First-principles data

## Ir5Pt [Cmmm]
PBEsol results
density of states within about 0.2 eV of the Fermi level: 0.996 states/eV per atom
shear modulus (Hill average): 208.3 GPa
Young's modulus (Hill average): 525.7 GPa
Poisson's ratio (Hill average): 0.262
longitudinal speed of sound in a polycrystal: 5.355 km/s
transverse speed of sound in a polycrystal: 3.042 km/s

## SrAl [Cmcm]
MS1 results
remark: doubtful: it relaxed to a cell whose proportions differ from the given one's by over 8%
density of states within about 0.2 eV of the Fermi level: 0.601 states/eV per atom
mean Fermi velocity: 4.543 10⁵ m/s